First-principles data

We ran MGGAC on cubic HfPdZn2 in F-43m and found that its average DOS within approximately ±0.4 eV of the Fermi level is 0.387 states/eV per atom.
We ran LDA on the (10-10) hexagonal Pt2Si3 surface in P6_3/mmc (13.5 Å film) and found that its average DOS within approximately ±0.2 eV of the Fermi level is 0.418 states/eV per atom.
We ran PBEsol on lead incorporated on the indium sublattice (Pb(In)) in hexagonal In2Se in P6_3/mmc (1 in 16) and found that its average DOS within approximately ±0.4 eV of the Fermi level is 0.378 states/eV per atom.
We ran HSE06 on the (110) tetragonal VPd2Au2 surface in I4/mmm (7.8 Å film) and found that its calculated band gap Eg is 0.00 eV.
When tetragonal Cu4MnSe4 in I-42m is calculated with PET-OMat-S (machine-learned potential), the incompressibility is 62 GPa.
When scandium incorporated on the zirconium sublattice (Sc(Zr)) (site 2 of 2) in rhombohedral ZrMoN2 in R-3 (1 in 12) is calculated with r2SCAN, the average DOS within approximately ±0.4 eV of the Fermi level is 0.307 states/eV per atom.
When indium incorporated on the tungsten sublattice (In(W)) in a sheet of WMoSSe3 (1 in 6) is calculated with HSE06+SOC (remark: doubtful), the ionization potential (IP) is 5.84 eV.
We ran PBEsol on the (100) surface of Ba2Mn3As2O2 in I4/mmm (5.9 Å film) (remark: not the ground state) and found that its ⟨dNN⟩ is 2.287 angstrom, its z_max − z_min of the slab's atomic positions is 4.050 angstrom and its minimum atomic pair distance r_min is 1.953 angstrom.
We ran HSE06 on tetragonal YAu4Sn in P4/mmm and found that its average DOS within approximately ±0.4 eV of the Fermi level is 0.302 states/eV per atom.
We ran HSE06 on the (010) orthorhombic Sr3In2Sn2 surface in Immm (9.8 Å film) (remark: doubtful: it includes the strain energy of another functional's geometry) and found that its specific surface energy is 0.73 J/m2.
We ran HSE06 on a neutral Rh vacancy in RuRhCo in I4mm (27-atom cell) (remark: doubtful: the run may have ended in a false, metastable or unconverged electronic or spin state) and found that its average DOS within approximately ±0.4 eV of the Fermi level is 0.677 states/eV per atom, its spin polarization ratio near the Fermi energy is 5.76 %, its M_tot per cell is 34.83 Bohr magnetons and its highest spin moment of any atom is 2.428 Bohr magnetons.
We ran HSE06 on fluorine incorporated on the oxygen sublattice (F(O)) (site 1 of 3) in monoclinic YIrO5 in C2/c (1 in 20) (remark: doubtful: it includes the strain energy of another functional's geometry) and found that its ΔE_sub is -1.76 eV.
We ran r2SCAN on the (11-20) trigonal MgGeSb2 surface in P3m1 (4.4 Å film) and found that its ionization potential (IP) is 5.30 eV.
We ran PET-OMat-S (machine-learned potential) on tetragonal Ag10Zn2AsP in I4/mmm and found that its incompressibility is 77 GPa.
We ran PBEsol+DMFT on bromine incorporated on the tellurium sublattice (Br(Te)) in tetragonal V2Te in P4/nmm (1 in 8) and found that its largest persistent d-electron local moment in the paramagnet is 0.405 Bohr magnetons and its max. d-shell μ_inst is 1.996 Bohr magnetons.
We ran r2SCAN+D3(BJ) on a sheet of InGa3Se4 in Cm (2 layers) and found that its hole effective mass (harmonic mean over directions) is 3.185 m₀.
When the (0001) rhombohedral MnFe2Ni2 surface in R-3m (4.0 Å film) is calculated with LDA (remark: doubtful: it includes the strain energy of another functional's geometry), the specific surface energy is 2.70 J/m2.
When tetragonal Ta2NbVO10 in P-4m2 is calculated with PET-OMAD-S (machine-learned potential), the mean atomic volume is 13.6 Å³/atom.
We ran r2SCAN on a neutral tellurium-on-cadmium antisite defect (Te(Cd)) (site 2 of 4) in monoclinic Cd4Zn4Se7Te in Pm (32-atom cell, from the pure elements) and found that its E_f is 3.14 eV.
When the (110) monoclinic Mg2Cr2O7 surface in C2/m (4.9 Å film) is calculated with LDA+U+SOC (remark: doubtful: it includes the strain energy of another functional's geometry), the specific surface energy is 0.93 J/m2.
We ran HSE06 on the (11-20) trigonal YScSe2 surface in P-3m1 (9.5 Å film) and found that its average DOS within approximately ±0.2 eV of the Fermi level is 0.550 states/eV per atom.
When trigonal NbMo3SSe7 in P3m1 is calculated with r2SCAN+rVV10+SOC, the average DOS within approximately ±0.4 eV of the Fermi level is 0.207 states/eV per atom.
When tetragonal Fe13Ir3 in P4/mmm is calculated with PBEsol, the magnetic moment per atom is 2.20 μ_B/atom.
We ran HSE12s on the (110) tetragonal Mg5Ag4Cu surface in P4/mmm (9.1 Å film) and found that its calculated band gap Eg is 0.00 eV.